Crystal  System  Method  Remark  ¹⁷⁷Hf principal hyperfine coupling constant (smallest in magnitude) [MHz]  Principal component of A(¹⁷⁷Hf) with the second-largest magnitude [MHz]  ¹⁷⁷Hf A-tensor eigenvalue of largest magnitude [MHz]
monoclinic HfO2  F replacing O adjacent to Y replacing Hf, charge +1, spin 1/2, on the O site with 3 Hf at a mean 2.08 Å, about C1 symmetry, nucleus: Hf with 7 O at 2.04 to 2.24 Å, 2.15 Å from the atom with the most spin  HSE  the isotropic part lacks core polarization  -16.0  -16.7  -18.5